{"compound": "wurtzite aluminum nitride", "system": "Ge–Hf defect pair (GeAl–HfAl), charge -1, spin 1/2, about Cs symmetry, nucleus: Al with 4 N at 1.87 to 1.90 Å, 3.01 Å from the atom with the most spin, mean of 2 alike", "method": "PBEsol on HSE06 geometries", "quadrupole coupling eQVzz/h of ²⁷Al [MHz]": -2.95, "net spin on the atom (in its Voronoi cell) [electrons]": 0.034}